compound  space group  theory  ε_2^inter(0.5 eV)  ε_2^inter(0.75 eV)  ε_2^inter(1 eV)  ε_2^inter(1.25 eV)  ε_2^inter(1.5 eV)  ε_2^inter(2 eV)
YRuGa intermetallic  Pnma, orthorhombic  r2SCAN  65  38  29  28  28  20